In-Ga-Zn oxide (amorphous, 3:2:1 metal atomic ratio), 14 O atoms (those within 4 Å of the defect) at an O vacancy holding one H (charge +1; as H on metal; the missing O was bonded to 2 In, 1 Ga and 1 Zn; nearest metals Ga at 1.8 Å, Zn at 2.1 Å, In at 2.2 Å, In at 2.5 Å and In at 3.4 Å)
functional: r2SCAN
remark: not checked against measurements; a learned potential made the glass; without the cell's charged background, about 0.2 eV higher per unit of positive charge
initial-state contribution to the mean oxygen 1s binding-energy shift from the same atoms in the absence of the defect: 0.17 eV

amorphous In-Ga-O with In:Ga = 3:1, 20 non-hydroxyl O atoms (those within 4 Å of the defect) at an O vacancy holding two H (charge +2; as one H on metal and a hydroxyl; the missing O was bonded to 3 In and 1 Ga; nearest metals Ga at 2.0 Å, In at 2.1 Å, In at 2.2 Å, In at 2.4 Å and In at 3.6 Å)
functional: r2SCAN
remark: not checked against measurements; a learned potential made the glass; without the cell's charged background, about 0.2 eV higher per unit of positive charge
initial-state contribution to the mean oxygen 1s binding-energy shift from the same atoms in the absence of the defect: 0.21 eV

amorphous In-Zn-O with In:Zn = 1:3, 10 non-hydroxyl O atoms (those within 4 Å of the defect) at interstitial H (charge +1; as a hydroxyl; nearest metals Zn at 2.3 Å, Zn at 2.5 Å, Zn at 2.5 Å, Zn at 2.5 Å and In at 2.6 Å)
functional: r2SCAN
remark: not checked against measurements; a learned potential made the glass; without the cell's charged background, about 0.2 eV higher per unit of positive charge
initial-state contribution to the mean oxygen 1s binding-energy shift from the same atoms in the absence of the defect: 0.17 eV

In-Ga-Zn oxide (amorphous, 2:3:1 metal atomic ratio), 12 non-hydroxyl O atoms (those within 4 Å of the defect) at interstitial H (charge +1; as a hydroxyl; nearest metals Zn at 2.5 Å, In at 2.7 Å, Zn at 2.7 Å, In at 2.8 Å and Ga at 3.1 Å)
functional: r2SCAN
remark: not checked against measurements; a learned potential made the glass; includes a lasting rearrangement of the glass; without the cell's charged background, about 0.2 eV higher per unit of positive charge
initial-state contribution to the mean oxygen 1s binding-energy shift from the same atoms in the absence of the defect: 0.06 eV

amorphous In-Zn-O with In:Zn = 1:2, 11 non-hydroxyl O atoms (those within 4 Å of the defect) at interstitial H (charge -1; as a hydroxyl; nearest metals Zn at 2.2 Å, Zn at 2.4 Å, Zn at 2.5 Å, Zn at 2.5 Å and Zn at 2.6 Å)
functional: r2SCAN
remark: not checked against measurements; a learned potential made the glass; it may ionize in a larger cell; metals trap two of the electrons, and in HSE06 such forms are almost never as stable as charge +1; includes a lasting rearrangement of the glass; without the cell's charged background, about 0.2 eV higher per unit of positive charge
initial-state contribution to the mean oxygen 1s binding-energy shift from the same atoms in the absence of the defect: 0.11 eV

amorphous Ga-Zn oxide (Ga:Zn = 1:2), 13 O atoms (those within 4 Å of the defect) at an O vacancy (charge 0; the missing O was bonded to 4 Zn; nearest metals Zn at 1.7 Å, Zn at 1.8 Å, Zn at 2.0 Å, Zn at 3.1 Å and Zn at 3.3 Å)
functional: r2SCAN
remark: not checked against measurements; a learned potential made the glass
initial-state contribution to the mean oxygen 1s binding-energy shift from the same atoms in the absence of the defect: -0.05 eV

Ga2O3 in the amorphous phase, 13 O atoms (those within 4 Å of the defect) at an O vacancy (charge +2; the missing O was bonded to 3 Ga; nearest metals Ga at 2.3 Å, Ga at 2.3 Å, Ga at 2.5 Å, Ga at 3.1 Å and Ga at 3.1 Å)
functional: r2SCAN
remark: not checked against measurements; a learned potential made the glass; without the cell's charged background, about 0.2 eV higher per unit of positive charge
initial-state contribution to the mean oxygen 1s binding-energy shift from the same atoms in the absence of the defect: 0.64 eV

In-Ga-Zn oxide (amorphous, 3:1:1 metal atomic ratio), 10 non-hydroxyl O atoms (those within 4 Å of the defect) at interstitial H (charge -1; as a hydroxyl; nearest metals Zn at 2.5 Å, In at 2.6 Å, In at 2.6 Å, Ga at 2.6 Å and In at 2.9 Å)
functional: r2SCAN
remark: not checked against measurements; a learned potential made the glass; metals trap two of the electrons, and in HSE06 such forms are almost never as stable as charge +1; includes a lasting rearrangement of the glass; without the cell's charged background, about 0.2 eV higher per unit of positive charge
initial-state contribution to the mean oxygen 1s binding-energy shift from the same atoms in the absence of the defect: -0.02 eV

amorphous InGaZn4O7 with an amorphous Al2O3 overlayer, model's 2 O atoms bonded to two Al in the amorphous Al2O3 in a stack
functional: PBEsol on HSE06 geometries
remark: atoms' shifts narrowly missed their lab check; one small model of the interface
mean initial-state O 1s binding energy shift relative to the average in the amorphous Al2O3 interior: -0.66 eV
lowest initial-state O 1s BE shift with respect to the average line position inside the a-Al2O3: -1.27 eV
upper end of the range of initial-state O 1s binding-energy shifts from the average line inside the a-Al2O3: -0.06 eV

In-Ga-Zn oxide (amorphous, 2:1:3 metal atomic ratio), 12 non-hydroxyl O atoms (those within 4 Å of the defect) at interstitial H (charge -1; as a hydroxyl; nearest metals Zn at 2.5 Å, Zn at 2.6 Å, Zn at 2.6 Å, Ga at 2.7 Å and In at 2.7 Å)
functional: r2SCAN
remark: not checked against measurements; a learned potential made the glass; it may ionize in a larger cell; metals trap two of the electrons, and in HSE06 such forms are almost never as stable as charge +1; without the cell's charged background, about 0.2 eV higher per unit of positive charge
initial-state contribution to the mean oxygen 1s binding-energy shift from the same atoms in the absence of the defect: 0.05 eV

amorphous In-Ga-Zn oxide (In:Ga:Zn = 3:1:2), 13 O atoms (those within 4 Å of the defect) at an O vacancy (charge 0; the missing O was bonded to 3 In; nearest metals In at 1.9 Å, In at 1.9 Å, In at 2.3 Å, Zn at 3.5 Å and Zn at 3.5 Å)
functional: r2SCAN
remark: not checked against measurements; a learned potential made the glass
initial-state contribution to the mean oxygen 1s binding-energy shift from the same atoms in the absence of the defect: 0.00 eV

amorphous In-Ga-Zn oxide (In:Ga:Zn = 1:3:6), 16 O atoms (those within 4 Å of the defect) at an O vacancy with one H 4.2 Å away (charge -1; as H on metal; the missing O was bonded to 1 Ga and 3 Zn; the metals nearest to the vacant site are Zn at 1.4 Å, Zn at 1.4 Å, Zn at 1.6 Å, Zn at 3.4 Å and Zn at 3.4 Å)
functional: r2SCAN
remark: not checked against measurements; a learned potential made the glass; metals trap two of the electrons, and in HSE06 such forms are almost never as stable as charge +1; without the cell's charged background, about 0.2 eV higher per unit of positive charge
initial-state contribution to the mean oxygen 1s binding-energy shift from the same atoms in the absence of the defect: -0.15 eV

In-Ga-Zn oxide (amorphous, 1:3:2 metal atomic ratio), 11 O atoms (those within 4 Å of the defect) at an O vacancy (charge +2; the missing O was bonded to 2 Ga; nearest metals Ga at 1.6 Å, Ga at 2.7 Å, Zn at 2.8 Å, Ga at 3.1 Å and In at 3.5 Å)
functional: r2SCAN
remark: not checked against measurements; a learned potential made the glass; includes a lasting rearrangement of the glass; without the cell's charged background, about 0.2 eV higher per unit of positive charge
initial-state contribution to the mean oxygen 1s binding-energy shift from the same atoms in the absence of the defect: 0.14 eV

amorphous Ga-Zn-O with Ga:Zn = 1:5, 12 non-hydroxyl O atoms (those within 4 Å of the defect) at interstitial H (charge -1; as a hydroxyl; nearest metals Zn at 2.5 Å, Zn at 2.5 Å, Zn at 3.3 Å, Zn at 3.4 Å and Zn at 3.6 Å)
functional: r2SCAN
remark: not checked against measurements; a learned potential made the glass; it may ionize in a larger cell; metals trap two of the electrons, and in HSE06 such forms are almost never as stable as charge +1; without the cell's charged background, about 0.2 eV higher per unit of positive charge
initial-state contribution to the mean oxygen 1s binding-energy shift from the same atoms in the absence of the defect: -0.02 eV

amorphous Ga-Zn oxide (Ga:Zn = 1:1), 12 non-hydroxyl O atoms (those within 4 Å of the defect) at interstitial H (charge -1; as a hydroxyl; nearest metals Zn at 2.4 Å, Ga at 2.5 Å, Ga at 2.6 Å, Zn at 2.6 Å and Ga at 2.9 Å)
functional: r2SCAN
remark: not checked against measurements; a learned potential made the glass; metals trap two of the electrons; without the cell's charged background, about 0.2 eV higher per unit of positive charge
initial-state contribution to the mean oxygen 1s binding-energy shift from the same atoms in the absence of the defect: -0.01 eV

In-Ga-Zn oxide (amorphous, 4:1:1 metal atomic ratio), 23 O atoms (those within 4 Å of the defect) at an O vacancy with one H 4.1 Å away (charge -1; as H on metal; the missing O was bonded to 3 In and 1 Ga; the metals nearest to the vacant site are In at 1.6 Å, In at 1.7 Å, In at 2.5 Å, In at 3.3 Å and In at 3.4 Å)
functional: r2SCAN
remark: not checked against measurements; a learned potential made the glass; it may ionize in a larger cell; metals trap two of the electrons, and in HSE06 such forms are almost never as stable as charge +1; without the cell's charged background, about 0.2 eV higher per unit of positive charge
initial-state contribution to the mean oxygen 1s binding-energy shift from the same atoms in the absence of the defect: -0.18 eV

amorphous In-Ga-Zn oxide (In:Ga:Zn = 1:1:2), 18 non-hydroxyl O atoms (those within 4 Å of the defect) at an O vacancy holding two H (charge +2; as one H on metal and a hydroxyl; the missing O was bonded to 1 In, 1 Ga and 2 Zn; nearest metals Zn at 2.0 Å, Zn at 2.0 Å, In at 2.2 Å, Ga at 2.4 Å and Zn at 3.4 Å)
functional: r2SCAN
remark: not checked against measurements; a learned potential made the glass; without the cell's charged background, about 0.2 eV higher per unit of positive charge
initial-state contribution to the mean oxygen 1s binding-energy shift from the same atoms in the absence of the defect: 0.23 eV

In-Ga-Zn oxide (amorphous, 1:4:1 metal atomic ratio), 14 non-hydroxyl O atoms (those within 4 Å of the defect) at interstitial H (charge -1; as a hydroxyl; nearest metals Zn at 2.4 Å, Ga at 2.5 Å, In at 2.6 Å, Zn at 2.7 Å and Zn at 2.7 Å)
functional: r2SCAN
remark: not checked against measurements; a learned potential made the glass; it may ionize in a larger cell; metals trap two of the electrons, and in HSE06 such forms are almost never as stable as charge +1; without the cell's charged background, about 0.2 eV higher per unit of positive charge
initial-state contribution to the mean oxygen 1s binding-energy shift from the same atoms in the absence of the defect: -0.09 eV

amorphous Ga-Zn-O with Ga:Zn = 2:1, 18 O atoms (those within 4 Å of the defect) at an O vacancy with one H 3.6 Å away (charge -1; as H on metal; the missing O was bonded to 2 Ga and 1 Zn; the metals nearest to the vacant site are Ga at 1.5 Å, Ga at 1.6 Å, Zn at 2.1 Å, Ga at 3.2 Å and Ga at 3.2 Å)
functional: r2SCAN
remark: not checked against measurements; a learned potential made the glass; metals trap two of the electrons; includes a lasting rearrangement of the glass; without the cell's charged background, about 0.2 eV higher per unit of positive charge
initial-state contribution to the mean oxygen 1s binding-energy shift from the same atoms in the absence of the defect: -0.05 eV

amorphous In-Ga-O with In:Ga = 1:5, 14 O atoms (those within 4 Å of the defect) at an O vacancy (charge +2; the missing O was bonded to 1 In and 2 Ga; nearest metals Ga at 1.9 Å, In at 2.2 Å, Ga at 2.3 Å, Ga at 3.2 Å and Ga at 3.3 Å)
functional: r2SCAN
remark: not checked against measurements; a learned potential made the glass; without the cell's charged background, about 0.2 eV higher per unit of positive charge
initial-state contribution to the mean oxygen 1s binding-energy shift from the same atoms in the absence of the defect: 0.05 eV

amorphous In-Zn-O with In:Zn = 1:1, 8 non-hydroxyl O atoms (those within 4 Å of the defect) at interstitial H (charge -1; as a hydroxyl; nearest metals Zn at 2.5 Å, In at 2.6 Å, In at 2.8 Å, Zn at 2.8 Å and In at 3.5 Å)
functional: r2SCAN
remark: not checked against measurements; a learned potential made the glass; it may ionize in a larger cell; metals trap two of the electrons, and in HSE06 such forms are almost never as stable as charge +1; includes a lasting rearrangement of the glass; without the cell's charged background, about 0.2 eV higher per unit of positive charge
initial-state contribution to the mean oxygen 1s binding-energy shift from the same atoms in the absence of the defect: 0.24 eV

amorphous InGaZnO4 of low density (4.75 g/cm³), 10 O atoms (those within 4 Å of the defect) at an O vacancy (charge +2; the missing O was bonded to 2 In and 1 Ga; nearest metals Ga at 2.1 Å, In at 2.3 Å, In at 3.2 Å, In at 3.2 Å and Zn at 4.0 Å)
functional: r2SCAN
remark: not checked against measurements; a learned potential made the glass; includes a lasting rearrangement of the glass; without the cell's charged background, about 0.2 eV higher per unit of positive charge
initial-state contribution to the mean oxygen 1s binding-energy shift from the same atoms in the absence of the defect: 0.18 eV